DFT results

monoclinic Co2Ni2AgAl5 [No. 10]; SevenNet-l3i5 (machine-learned potential); bulk modulus: 157 GPa